{"formula": "ordered Hf2NiAs0.25P0.75", "sg": "Cm", "xc": "OFR2", "remark": "doubtful: it includes the strain energy of another functional's geometry", "mixing enthalpy with respect to P21/m Hf2NiP and P21/m Hf2NiAs [meV/atom]": 2.315}